DFT (PBEsol) gives Ca2OsH6 (space group Fm-3m) an average ε_∞ of 4.755, an orientationally averaged refractive index in the long-wavelength limit of 2.181 and an optical anisotropy Δn (n_e − n_o) of 0.000.
DFT (PBE) gives tetragonal niobyl arsenate (space group P4/nmm) an average ε_∞ of 4.259.
DFT (PBEsol) gives caesium silver bismuth iodide double perovskite an average ε_∞ of 7.394, an orientationally averaged refractive index in the long-wavelength limit of 2.719 and an optical anisotropy Δn (n_e − n_o) of 0.000.
r2SCAN meta-GGA predicts that orthorhombic ScAl2InN4 (space group Pmmm) has an average ε_∞ of 6.603 and an orientationally averaged refractive index in the long-wavelength limit of 2.570.
DFT (PBE) gives Cs3RbH4 (space group Pm-3m) an average ε_∞ of 3.090, an orientationally averaged refractive index in the long-wavelength limit of 1.758 and an optical anisotropy Δn (n_e − n_o) of 0.000.
r2SCAN meta-GGA predicts that monoclinic Ba4I7Cl (space group Pm) has an average ε_∞ of 3.896 and an orientationally averaged refractive index in the long-wavelength limit of 1.974.
DFT (PBEsol) gives Y2GeSiO7 (space group Cm) an average ε_∞ of 3.389 and an orientationally averaged refractive index in the long-wavelength limit of 1.841.
DFT (PBEsol) gives monoclinic GaAlInB5N8 (space group Pm) an average ε_∞ of 5.585 and an orientationally averaged refractive index in the long-wavelength limit of 2.363.
DFT (PBEsol) predicts that tetragonal Ti3ZrO8 (space group P-42m) has an average ε_∞ of 7.289, an orientationally averaged refractive index in the long-wavelength limit of 2.700 and an optical anisotropy Δn (n_e − n_o) of -0.326.
DFT (PBEsol) gives monoclinic ScCu2InO4 (space group C2/m) (remark: doubtful) an average ε_∞ of 5.711 and an orientationally averaged refractive index in the long-wavelength limit of 2.390.
DFT (PBEsol) gives trigonal Cd6Te5S (space group P31m) (remark: doubtful) an average ε_∞ of 8.829 and an orientationally averaged refractive index in the long-wavelength limit of 2.971.
DFT (PBE) gives cubic Rb8SeS3 (space group Pm-3m) an average ε_∞ of 3.224, an orientationally averaged refractive index in the long-wavelength limit of 1.796 and an optical anisotropy Δn (n_e − n_o) of 0.000.
r2SCAN meta-GGA predicts that defect chalcopyrite zinc selenogallate has an average ε_∞ of 6.748 and an orientationally averaged refractive index in the long-wavelength limit of 2.598.
r²SCAN+D3(BJ)-ATM predicts that monoclinic Mg2SnSiN4 (space group P2_1) has an average ε_∞ of 4.774 and an orientationally averaged refractive index in the long-wavelength limit of 2.185.
DFT (PBEsol) predicts that tetragonal Cs2AgInBrCl5 (space group I4mm) (remark: doubtful) has an average ε_∞ of 4.174 and an orientationally averaged refractive index in the long-wavelength limit of 2.043.
DFT (PBEsol) gives rhombohedral scandium orthoaluminate (space group R3c) an average ε_∞ of 4.242, an orientationally averaged refractive index in the long-wavelength limit of 2.060 and an optical anisotropy Δn (n_e − n_o) of -0.065.
DFT (PBEsol) predicts that monoclinic Y3LuO6 (space group Cm) has an average ε_∞ of 4.533 and an orientationally averaged refractive index in the long-wavelength limit of 2.129.
DFT (PBE) predicts that tetragonal Hf2TiSiO8 (space group I-4m2) has an average ε_∞ of 4.458, an orientationally averaged refractive index in the long-wavelength limit of 2.111 and an optical anisotropy Δn (n_e − n_o) of 0.154.
DFT (PBE) predicts that NaH (space group Fm-3m) has an average ε_∞ of 3.153, an orientationally averaged refractive index in the long-wavelength limit of 1.776 and an optical anisotropy Δn (n_e − n_o) of 0.000. When it is measured, the refractive index is 1.47 (at 589 nm, 298 K).
r2SCAN meta-GGA gives cubic Cd4H5F3 (space group P-43m) an average ε_∞ of 5.311, an orientationally averaged refractive index in the long-wavelength limit of 2.305 and an optical anisotropy Δn (n_e − n_o) of 0.000.
DFT (PBEsol) predicts that orthorhombic B3P2N (space group Cmc2_1) has an average ε_∞ of 8.654 and an orientationally averaged refractive index in the long-wavelength limit of 2.942.
DFT (PBEsol) predicts that cubic Al4As3P (space group P-43m) (remark: doubtful) has an average ε_∞ of 9.196 and an orientationally averaged refractive index in the long-wavelength limit of 3.033.
DFT (PBE) gives orthorhombic Al2GaP3 (space group Cmc2_1) an average ε_∞ of 8.870 and an orientationally averaged refractive index in the long-wavelength limit of 2.978.
DFT (PBEsol) predicts that Sc2GeSiO7 (space group Cm) has an average ε_∞ of 3.735 and an orientationally averaged refractive index in the long-wavelength limit of 1.933.
DFT (PBE) gives trigonal rubidium hexafluorohafnate(IV) (space group P-3m1) an average ε_∞ of 2.119, an orientationally averaged refractive index in the long-wavelength limit of 1.456 and an optical anisotropy Δn (n_e − n_o) of -0.015.
DFT (PBEsol) gives rhombohedral Na2GeTeO6 (space group R3) an average ε_∞ of 3.298, an orientationally averaged refractive index in the long-wavelength limit of 1.816 and an optical anisotropy Δn (n_e − n_o) of -0.233.
r²SCAN+D3(BJ)-ATM predicts that trigonal Ga4TeSe3 (space group P3m1) (remark: doubtful) has an average ε_∞ of 7.690.
DFT (PBE) predicts that Cs2BrCl (space group P4/mmm) has an average ε_∞ of 3.023, an orientationally averaged refractive index in the long-wavelength limit of 1.739 and an optical anisotropy Δn (n_e − n_o) of 0.003.
PBE+D3(BJ) gives trigonal stannous iodide (space group P-3m1) an average ε_∞ of 7.042 and an orientationally averaged refractive index in the long-wavelength limit of 2.654.
DFT (PBE) predicts that monoclinic Ga3AlP2As2 (space group Pm) (remark: doubtful) has an average ε_∞ of 11.08 and an orientationally averaged refractive index in the long-wavelength limit of 3.329.
DFT (PBEsol) predicts that orthorhombic Na4Mg2Se3S (space group Fmm2) has an average ε_∞ of 3.842 and an orientationally averaged refractive index in the long-wavelength limit of 1.960.
PBEsol+D3(BJ) predicts that Mg2SeS (space group P4/mmm) has an average ε_∞ of 6.102.